Simulation summary

* In7P3As4 (R3), Ge substituting for As (site 2 of 2), 1 in 8: DD-r2SCANH theoretical widest gap in the density of states around E_F 0.401 eV, max. atomic spin moment m_s 0.114 μ_B
* InN (F-43m), Er substituting for In, 1 in 16: hybrid DFT (HSE06) theoretical widest gap in the density of states around E_F 0.827 eV, theoretical energy gap between occupied and unoccupied states 0.827 eV, total spin moment m_s of the cell 3 μ_B, max. atomic spin moment m_s 2.975 μ_B; vs experiment: undoped InN (zincblende, F-43m): band gap 0.61 eV (direct)
* KNa2Ag3P2 (R-3m), neutral H interstitial, 32-atom cell: AM05 theoretical widest gap in the density of states around E_F 0.453 eV, theoretical energy gap between occupied and unoccupied states 0.000 eV
* ZnTe (F-43m), Ir substituting for Zn, 1 in 16: HISS theoretical widest gap in the density of states around E_F 1.565 eV, theoretical energy gap between occupied and unoccupied states 1.565 eV, total spin moment m_s of the cell 3 μ_B, max. atomic spin moment m_s 1.735 μ_B; vs experiment: undoped ZnTe (F-43m): band gap 2.26 eV (bulk)